Simulation summary

Q: What does RPBE//rev-vdW-DF2 give for SiI3N(C(CH3)(NCH3))(CH3)* → Me-amd* + SiI3* on the Co/Si-terminated CoSi2(110) surface (Me-amd: N,N'-dimethylacetamidinate) (remark: the saddle is mainly another motion than the bond's breaking; further bonds break past the saddle; the top lies below the separated reactants or products)?
A: The transition-state energy relative to the gas-phase reactant is 1.29 eV.

Task: estimate the optB88-vdW//rev-vdW-DF2 result for the dissociation of adsorbed (CH3)3CNH2 into adsorbed CH3C(CH2)(CH3)NH2 and H on CH2CHCHCH2-precovered Mo(110) (1.8 CH2CHCHCH2 per nm²) (in-plane cell area 1.12 nm²) (remark: the same calculation in rev-vdW-DF2 missed its lab check on clean surfaces' barriers; the layer has a lower arrangement that the search missed; any barrier to entering the layer is left out).
Answer: transition-state energy relative to the gas-phase reactant -0.54 eV

Q: What does RPBE//rev-vdW-DF2 give for Si2H6* dissociation into SiH3SiH2* and H* on the Si-terminated (112) surface of tetragonal MoSi2 with 4.8 preadsorbed Cl atoms per nm² (in-plane cell area 1.24 nm²) (remark: the surface itself rearranges; the layer rearranges into a higher form than its reference, and a lower one may exist; any barrier to entering the layer is left out; only an estimate, as no saddle converged)?
A: The transition-state energy relative to the gas-phase reactant is 1.46 eV.

Q: What does r²SCAN+rVV10//rev-vdW-DF2 give for the bond scission step RhF6* → RhF5* + F* on the Al/Rh-terminated (110) facet of RhAl decorated with Al adatoms at 15.8 nm⁻² (in-plane cell area 1.01 nm²) (remark: the same calculation in rev-vdW-DF2 missed its lab check on clean surfaces' barriers; the surface itself rearranges; only an estimate, as no saddle converged; a reactant or product has no intact minimum)?
A: The transition-state energy relative to the gas-phase reactant is -9.83 eV.

Q: What does optB88-vdW//rev-vdW-DF2 give for the reaction ScCp2Cl* → ScCp2* + Cl* on Al/Sc-terminated Al3Sc(111) precovered with 10.3 Sc per nm² (2.03 nm² cell) (remark: the same calculation in rev-vdW-DF2 missed its lab check on clean surfaces' barriers; the program warned about an electronic state)?
A: The transition-state energy relative to the gas-phase reactant is -3.27 eV.

Q: What does rev-vdW-DF2 give for the Ni(CH2CHCH2)2* → Ni(CH2CHCH2)* + CH2CHCH2* step on Si-terminated NiSi2(111) already holding 5.2 CH2CHCH2* per nm² (in-plane cell area 1.15 nm²) (remark: this method missed its lab check on clean surfaces' barriers; the layer has a lower arrangement that the search missed; the layer rearranges into a higher form than its reference, and a lower one may exist; the search may have missed a lower arrangement of the layer; any barrier to entering the layer is left out)?
A: The transition-state energy relative to the gas-phase reactant is 0.19 eV.

Task: estimate the RPBE//rev-vdW-DF2 result for the reaction Si(CH3)3(N(C(CH3)(NCH3))(CH3))* → Me-amd* + Si(CH3)3* on Ni(111) (Me-amd: N,N'-dimethylacetamidinate).
Answer: transition-state energy relative to the gas-phase reactant 2.12 eV

Q: What does optB88-vdW//rev-vdW-DF2 give for the reaction Rh(C2H4)2(Cp)* → Rh(C2H4)2* + (Cp)* on Rh(111) precovered with 3.8 NH per nm² (1.57 nm² cell) (remark: the same calculation in rev-vdW-DF2 missed its lab check on clean surfaces' barriers; any barrier to entering the layer is left out; only an estimate, as no saddle converged)?
A: The transition-state energy relative to the gas-phase reactant is -0.01 eV.

Q: What does r²SCAN+rVV10//rev-vdW-DF2 give for the reaction Ti(N(CH3)2)2Cl2* → Ti(CH3NCH2)(N(CH3)2)Cl2* + H* on Al-terminated γ-TiAl(110) precovered with 6.6 H per nm² (in-plane cell area 1.37 nm²) (remark: the same calculation in rev-vdW-DF2 missed its lab check on clean surfaces' barriers; the layer has a lower arrangement that the search missed; the energy of spin polarization is rev-vdW-DF2's; counts from the reactant's rearranged layer; the top may be too high, as its layer is in a higher form than the reactant's; the slab's lower magnetic state isn't used)?
A: The transition-state energy relative to the gas-phase reactant is -0.97 eV and the ΔETS relative to the clean surface (gas-phase reference for both) is 0.13 eV.

Q: What does optB88-vdW//rev-vdW-DF2 give for the reaction HI* → H* + I* on Ru(0001) precovered with 1.3 hfac per nm² (1.59 nm² cell, hfac: hexafluoroacetylacetonate) (remark: the same calculation in rev-vdW-DF2 missed its lab check on clean surfaces' barriers; any barrier to entering the layer is left out; the saddle is mainly another motion than the bond's breaking)?
A: The transition-state energy relative to the gas-phase reactant is -0.92 eV.

Task: estimate the rev-vdW-DF2 result for the reaction Ti(N(CH3)2)3(Cp)* → Ti(N(CH3)2)2(Cp)* + N(CH3)2* on Si-terminated C54-TiSi2(111) precovered with 17.6 Ti per nm² (in-plane cell area 1.82 nm²) (remark: this method missed its lab check on clean surfaces' barriers; the surface itself rearranges).
Answer: transition-state energy relative to the gas-phase reactant -3.04 eV

Q: What does r²SCAN+rVV10//rev-vdW-DF2 give for the reaction SiHCl3* → SiHCl2* + Cl* on Ru/Si-terminated CsCl-type RuSi(110) precovered with 12.3 O per nm² (in-plane cell area 0.97 nm²) (remark: the same calculation in rev-vdW-DF2 missed its lab check on clean surfaces' barriers; the layer has a lower arrangement that the search missed; the barrier may be too high, as the path starts above the reactants' lowest state; the surface itself rearranges; counts from the reactant's rearranged layer; the top may be too high, as its layer is in a higher form than the reactant's; the search may have missed a lower arrangement of the layer; may include a further rebuilding of the surface)?
A: The transition-state energy relative to the gas-phase reactant is 2.65 eV.

Task: estimate the RPBE//rev-vdW-DF2 result for the fragmentation of surface-bound AlH(CH3)2 into AlH(CH3) and CH3 adsorbates on Al-terminated Al3Ta(110) after preadsorption of 17.9 × 10¹⁴ Ta atoms/cm² (in-plane cell area 1.4 nm²) (remark: the barrier may be too high, as the path starts above the reactants' lowest state; further bonds break past the saddle).
Answer: transition-state energy relative to the gas-phase reactant -2.35 eV and ΔETS relative to the clean surface (gas-phase reference for both) -1.83 eV

Q: What does rev-vdW-DF2 give for the reaction Ni(dmap)2* → Ni(dmap)* + dmap* on Ni/Si-terminated NiSi(111) precovered with 3.9 CH3 per nm² (1.54 nm² cell, dmap: 1-dimethylamino-2-propoxide) (remark: this method missed its lab check on clean surfaces' barriers; the barrier may be far too high, as the path may not begin at the reactant's lowest pose; the saddle has no imaginary mode on a rigid slab; the layer rearranges into a higher form than its reference, and a lower one may exist; DFT didn't follow the whole path)?
A: The transition-state energy relative to the gas-phase reactant is -0.49 eV.

Task: estimate the RPBE//rev-vdW-DF2 result for the reaction Cu(dmap)2* → Cu(dmap)* + dmap* on Al-terminated θ-CuAl2(001) precovered with 2.7 C2H5 per nm² (1.83 nm² cell, dmap: 1-dimethylamino-2-propoxide) (remark: the saddle has no imaginary mode on a rigid slab; the surface itself rearranges).
Answer: transition-state energy relative to the gas-phase reactant -1.55 eV

Task: estimate the rev-vdW-DF2 result for the reaction RhCl3* → RhCl2* + Cl* on Si-terminated MnP-type RhSi(011) (axes b < a < c) precovered with 12.6 Si per nm² (1.58 nm² cell) (remark: this method missed its lab check on clean surfaces' barriers; the surface itself rearranges; the layer rearranges into a higher form than its reference, and a lower one may exist; the search may have missed a lower arrangement of the layer; only an estimate, as no saddle converged).
Answer: transition-state energy relative to the gas-phase reactant -5.66 eV

Task: estimate the r²SCAN+rVV10//rev-vdW-DF2 result for the elementary step Ir(acac)(CO)2* → Ir(acac)(CO)* + CO* on the iridium (211) surface predosed with 4.4 Al per nm² (1.82 nm² cell, acac: acetylacetonate) (remark: the same calculation in rev-vdW-DF2 missed its lab check on clean surfaces' barriers; only an estimate, as no saddle converged).
Answer: transition-state energy relative to the gas-phase reactant -3.66 eV and ΔETS relative to the clean surface (gas-phase reference for both) 1.44 eV

Task: estimate the RPBE//rev-vdW-DF2 result for bond scission in TiBr4* yielding TiBr3* + Br* on Al-terminated Al3Ti(110) after adsorption of an additional 17.1 Al atoms nm⁻² (in-plane cell area 1.4 nm²) (remark: DFT didn't follow the whole path).
Answer: transition-state energy relative to the gas-phase reactant 0.30 eV

Q: What does r²SCAN+rVV10//rev-vdW-DF2 give for the reaction H2* → 2 H* on Si-terminated PtSi(011) (axes b < a < c) precovered with 12.7 Pt per nm² (1.58 nm² cell) (remark: the same calculation in rev-vdW-DF2 missed its lab check on clean surfaces' barriers; the layer has a lower arrangement that the search missed; the surface itself rearranges; counts from the reactant's rearranged layer; the layer is metastable)?
A: The transition-state energy relative to the gas-phase reactant is -0.32 eV.

Q: What does r²SCAN+rVV10//rev-vdW-DF2 give for Ni(CO)4* → Ni(CO)3* + CO* over NiAl(110) terminated by Al and Ni, C2H5 precoverage 4.3 nm⁻² (in-plane cell area 0.94 nm²) (remark: the same calculation in rev-vdW-DF2 missed its lab check on clean surfaces' barriers; the layer rearranges into a higher form than its reference, and a lower one may exist; any barrier to entering the layer is left out)?
A: The transition-state energy relative to the gas-phase reactant is -1.86 eV.

Q: What does optB88-vdW//rev-vdW-DF2 give for SiH2Cl2* dissociation into SiHCl2* and H* on the Si-terminated (112) surface of tetragonal WSi2 with 8.0 preadsorbed Cl atoms per nm² (in-plane cell area 1.24 nm²) (remark: the same calculation in rev-vdW-DF2 missed its lab check on clean surfaces' barriers; the layer has a lower arrangement that the search missed; the surface itself rearranges; counts from the reactant's rearranged layer; the top may be too high, as its layer is in a higher form than the reactant's; may include a further rebuilding of the surface)?
A: The transition-state energy relative to the gas-phase reactant is 1.78 eV and the ΔETS relative to the clean surface (gas-phase reference for both) is 1.91 eV.

Q: What does rev-vdW-DF2 give for Cl transfer to the surface (SiCl4* → SiCl3* + Cl*) on the Si-terminated TaSi2(10-12) slab with a preadsorbed Ta layer of 17.7 atoms nm⁻² (in-plane cell area 1.53 nm²) (remark: this method missed its lab check on clean surfaces' barriers; the layer has a lower arrangement that the search missed; the surface itself rearranges; the path may rise further; only an estimate, as no saddle converged; further bonds break past the saddle)?
A: The transition-state energy relative to the gas-phase reactant is -0.79 eV.

Q: What does RPBE//rev-vdW-DF2 give for O transfer to the surface (MoO2Cl2* → MoOCl2* + O*) on the Si-terminated Mo3Si(110) slab with a preadsorbed H layer of 14.8 atoms nm⁻² (in-plane cell area 1.35 nm²) (remark: the layer rearranges into a higher form than its reference, and a lower one may exist; a lower path, on which other bonds change too, may exist)?
A: The transition-state energy relative to the gas-phase reactant is 0.40 eV and the ΔETS relative to the clean surface (gas-phase reference for both) is 0.82 eV.

Task: estimate the r²SCAN+rVV10//rev-vdW-DF2 result for SiH3CH3(ads) → SiH2CH3(ads) + H(ads) on Si-terminated IrSi(011), axes b < a < c, at an F precoverage of 5.1 nm⁻² (in-plane cell area 1.57 nm²) (remark: the same calculation in rev-vdW-DF2 missed its lab check on clean surfaces' barriers; any barrier to entering the layer is left out).
Answer: transition-state energy relative to the gas-phase reactant -0.78 eV